{"formula": "TiCoAl4", "sg": "Amm2", "xc": "r²SCAN", "formation enthalpy [eV/atom]": -0.3}
{"formula": "Co3ScB2", "sg": "P6/mmm", "case": "Mg replacing Sc, 1-in-6 replacement", "xc": "r²SCAN", "substitution energy [eV]": 1.8}